| Formula | Space group | Functional | Average volume per atom [Å^3/atom] |
|---|---|---|---|
| Be1 Cd1 P4 Si1 Sn1 | I-4 | MACE-MPA-0 (machine-learned potential) | 21.2 |